Computed values

* Ga2AlInO4 (space group R-3m), 1 + 1 superlattice: DFT (PBEsol) density of states N(E) averaged over approximately EF ± 0.4 eV 0.075 states/eV per atom
* Ti2Al2N (space group R-3m, No. 166): DFT (PBEsol) density of states N(E) averaged over approximately EF ± 0.4 eV 0.544 states/eV per atom
* CrMoAs4 (space group P-3m1, No. 164), superlattice period 2 + 2: DFT (r2SCAN) ΔHf -0.07 eV/atom
* lanthanum(III) selenide (La2Se3) (space group P2_1/m, No. 11): GW (G0W0@r2SCAN) threshold energy for strong absorption (10 per micrometer) 2.958 eV, optical reflectance for 589 nm light 26.50 %, optical constant n at 589 nm 3.120, optical extinction coefficient at a wavelength of 589 nm 0.065, optical constant n at 193 nm 2.186, optical extinction coefficient at a wavelength of 193 nm 2.239